{"compound": "cubic BeO", "space_group": "F-43m", "method": "PBEsol", "ΔE_f [eV per atom]": -2.8, "experimental value": "BeO (P63mc): formation enthalpy -3.08 eV/atom"}
{"compound": "Heusler LuPd2In", "space_group": "Fm-3m", "method": "PET-OMAD-S (machine-learned potential)", "compression modulus [GPa]": 115}
{"compound": "calcite-type NaNO3", "method": "HSE06", "computed minimum direct energy gap [eV]": 5.365}
{"compound": "B1 CaSe", "method": "PBE+D3(BJ)", "cell volume per atom [A^3/atom]": 25}